[r²SCAN on HSE06 geometries] bixbyite In2O3 (space group Ia-3), Hf on In's site next to Mg on In's site, charge +1, spin 1/2, on the In site with 6 O at a mean 2.18 Å and the In site with 6 O at a mean 2.19 Å, about C1 symmetry, nucleus: In with 6 O at 2.12 to 2.29 Å, 2.29 Å from the atom with the most spin (remark: the isotropic part lacks core polarization): A_iso(¹¹⁵In) = -49.8 MHz, ¹¹⁵In dipolar hyperfine coupling T (A∥ = A_iso + 2T) = -2.21 MHz
[r²SCAN on HSE06 geometries] zincblende indium monophosphide (space group F-43m, No. 216), vacancy-H pair (V_In–H_i), charge -1, spin 1/2, about Cs symmetry, nucleus: In with 4 P at 2.54 to 2.57 Å, 2.56 Å from the atom with the most spin, mean of 2 alike (remark: the isotropic part lacks core polarization; in a test radical the isotropic part was over 25% off the all-electron value): A_iso(¹¹⁵In) = -87.7 MHz, ¹¹⁵In dipolar hyperfine coupling T (A∥ = A_iso + 2T) = -2.06 MHz
[PBEsol on HSE06 geometries] InGaZnO4 (space group P2/m), Li on Zn's site next to Zn on Ga's site, Ga and Zn ordered in rows, charge +1, spin 3/2, about C1 symmetry, nucleus: In with 6 O at 2.15 to 2.24 Å, 4.45 Å from the atom with the most spin (remark: the isotropic part lacks core polarization): A_iso(¹¹⁵In) = -23.9 MHz, ¹¹⁵In dipolar hyperfine coupling T (A∥ = A_iso + 2T) = 0.59 MHz